Calculated properties

r2SCAN run on wurtzite-derived ZnSiN2, element: Si finished: average Si 2p3/2 screening shift = 1.37 eV